Simulation summary

## SnGe2SiS8 [P-4]
HISS results
electron effective mass m*: 1.06 m0

## SnSrK2S4 [I-42m]
QSGW results
calculated min. direct gap: 4.657 eV

## PdPtTi [P4/nmm]
DFT-r2SCAN results
volume: 15 Å³/atom

## CdZrNAs [R-3m]
DFT-PBEsol results
density: 7.022 g/cc
average nearest-neighbor distance ⟨dNN⟩: 2.330 Å
a-axis lattice constant: 3.852 Å
cell length c: 32.30 Å
⟨dNN⟩ (Zr site, 4-fold coordination): 2.207 Å

## Nb2Ta3 [C2/m]
rSCAN results
density of states N(E) averaged over approximately EF ± 0.2 eV: 1.340 states/eV per atom

## InNbTa2 [P4/mmm]
DFT-r2SCAN results
E_f: 0.0 eV atom⁻¹

## calcium iodide (CaI2) [P-62m]
DFT-r2SCAN results
lowest optical phonon frequency at Γ (imaginary shown as negative): -57.24 cm-1
average high-frequency dielectric constant: 4.620
n_avg (long-wavelength limit, mean over directions): 2.150
signed birefringence (nε − nω): -0.014
experimental value: CaI2 (P-3m1): refractive index = 1.8 (at 410 nm)

## AuAgY2S4 [Pm]
vdW-DF-cx results
electron effective mass m*: 0.30 m0

## RhPS [P213]
WC results
remark: doubtful: it includes the strain energy of another functional's geometry
E_f: -0.8 eV atom⁻¹

## zinc sulfide (ZnS) [P63mc], +1% biaxial strain parallel to (0001)
DFT-HSE06 results
calculated band gap: 3.3 eV
experimental value: unstrained ZnS (sphalerite, F-43m): band gap = 3.6 eV

## sphalerite zinc selenide, +2.25% shear, axes [110] and [001]
PET-OMat-S (machine-learned potential) results
direction-averaged lattice contribution to the thermal conductivity at 300 K: 15.42 W/m-K
average lattice thermal conductivity of the isotopically pure crystal at 300 K: 16.23 W/m-K
experimental value: unstrained ZnSe (F-43m): thermal conductivity = 18 W/(m K) (polycrystal, CVD)

## cadmium germanium phosphide chalcopyrite
DFT-PBEsol results
isotropic shear modulus μ (Hill approximation): 36.97 GPa
aggregate Young's modulus Y (VRH): 94.99 GPa
elastic constant C11: 109.5 GPa
elastic constant C12: 55.70 GPa
elastic constant C13: 58.11 GPa
elastic constant C33: 98.96 GPa

## Cu3Ag2KP2 [R-3m]
PET-OMAD-S (machine-learned potential) results
volume: 19 Å³/atom

## Zn2RuSc [I4/mmm]
DFT-HSE06 results
remark: doubtful: it includes the strain energy of another functional's geometry
E_f: -0.5 eV atom⁻¹

## calcium trisulfide (CaS3) [Aea2], (001) biaxial strain, ε∥ = -2.25%, ε⊥ = 0
DFT-PBEsol results
E_strain: 7.171 meV atom⁻¹
mean biaxial stress (tension positive): -2.532 GPa

## NaLi2Lu3S6 [C2/m]
AK13 results
remark: doubtful
electron effective mass m*: 0.61 m0

## Zn5S4Se [Cm]
DFT-r2SCAN results
lowest optical phonon frequency at Γ (imaginary shown as negative): 69.61 cm-1

## Ag2ZnSnS4 [I-42m], -1% biaxial strain in the (110) plane
DFT-r2SCAN results
remark: without LO-TO splitting
ω_max(Γ): 342 cm-1

## Al7PAs5Sb [R3m], cell parameters taken from Ga7PAs5Sb
r²SCANh+SOC results
calculated band gap: 0.9 eV

## Cu2YLaO4 [P-3m1], superlattice with 1/1 periodicity
DFT-PBEsol results
isotropic shear modulus μ (Hill approximation): 28.13 GPa
aggregate Young's modulus Y (VRH): 78.17 GPa
frequency of the highest optical mode at Γ in the computed cell: 722.5 cm-1
Poisson's ratio (Voigt–Reuss–Hill average): 0.389

## ZrNiSi2 [P4mm]
DFT-HSE06 results
E_f: -0.6 eV atom⁻¹

## NiZrHfS4 [Cm], +2% biaxial strain parallel to (001)
PET-OMat-S+D3(BJ) (machine-learned potential) results
volume: 19 Å³/atom

## Sc2Hf2O7 [C2/m]
DD-r²SCANH results
calculated min. direct gap: 7.375 eV

## TlLiNa2I4 [Cmmm], -1% biaxial strain parallel to (010)
DFT-PBEsol results
static dielectric constant κ: 12